Calculated properties

Ti2GaN (R-3m) | rev-vdW-DF2 | density of states within about 0.2 eV of the Fermi level 0.440 states/eV per atom | mean Fermi velocity 3.137 10⁵ m/s
IrPt3 (Pmmm) | r²SCAN | density of states within about 0.2 eV of the Fermi level 1.502 states/eV per atom | mean Fermi velocity 3.215 10⁵ m/s | Drude plasma energy (mean over directions) 6.646 eV | resistivity times mean free path, ρλ (mean over directions) 4.947 10⁻¹⁶ Ω m²
AgCaO₂ (No. 123) | HSE | density of states within about 0.2 eV of the Fermi level 0.128 states/eV per atom
SnAuLi (No. 194) | GGA-PBEsol | density of states within about 0.2 eV of the Fermi level 0.236 states/eV per atom | Drude plasma energy (mean over directions) 6.379 eV | Drude plasma energy (in the basal plane) 5.528 eV | Drude plasma energy (along c) 7.807 eV | resistivity times mean free path, ρλ (mean over directions) 13.27 10⁻¹⁶ Ω m² | resistivity times mean free path, ρλ (in the basal plane) 16.10 10⁻¹⁶ Ω m²
AlYSi (No. 129) | rev-vdW-DF2 | density of states within about 0.2 eV of the Fermi level 0.484 states/eV per atom
Ru₂YGeSi (No. 107), +2% biaxial strain in the (001) plane | GGA-PBEsol (remark: doubtful: the average over energy may be far from the value at the Fermi level itself, and can even change the other way) | density of states within about 0.2 eV of the Fermi level 0.480 states/eV per atom
AgSbTe (No. 12) | SG4 | density of states within about 0.2 eV of the Fermi level 0.288 states/eV per atom
WHf₂ (No. 12) | HSE | density of states within about 0.2 eV of the Fermi level 0.937 states/eV per atom
V₂Hf₂C₃N (No. 47) | BEEF-vdW | density of states within about 0.2 eV of the Fermi level 0.415 states/eV per atom
AgB (No. 164) | DFT-LDA | density of states within about 0.2 eV of the Fermi level 0.353 states/eV per atom | mean Fermi velocity 8.138 10⁵ m/s
Pd₂ScYMg (No. 119) | mBEEF | density of states within about 0.2 eV of the Fermi level 0.787 states/eV per atom
L12 Ni₃Mn (No. 221), +1.6% biaxial strain in the (001) plane | GGA-PBEsol | density of states within about 0.2 eV of the Fermi level 1.127 states/eV per atom | mean Fermi velocity 2.398 10⁵ m/s | spin polarisation near the Fermi level 12.10 % | largest spin moment on one atom 3.093 μB | energy relative to the unstrained cell 4.222 meV/atom | mean in-plane stress, positive in tension 3.882 GPa [expt.: unstrained Ni3Mn (Pm-3m): ordered moment 3.2 μB (for Mn, ordered alloy)]
tungsten mononitride (No. 186) | HISS | density of states within about 0.2 eV of the Fermi level 0.579 states/eV per atom | mean Fermi velocity 3.916 10⁵ m/s
Ru₃Nb (No. 25) | OFR2 | density of states within about 0.2 eV of the Fermi level 1.047 states/eV per atom | mean Fermi velocity 3.660 10⁵ m/s
cubic AlPt₃, -1.2% biaxial strain in the (001) plane | MS2 | density of states within about 0.2 eV of the Fermi level 0.638 states/eV per atom | mean Fermi velocity 3.835 10⁵ m/s
CuMo (No. 59) | HSE | density of states within about 0.2 eV of the Fermi level 0.478 states/eV per atom | mean Fermi velocity 5.275 10⁵ m/s